Simulation summary

r2SCAN meta-GGA gives an O vacancy with added N near the interface of amorphous SiO2 on amorphous InGaZnO4 (model 2) (5.7 Å into the amorphous SiO2 from interface 1) (remark: one site in one model; shallow levels aren't counted) a q for E_VBM ≤ E_F ≤ E_CBM in a-InGaZnO4 of 0.00 e.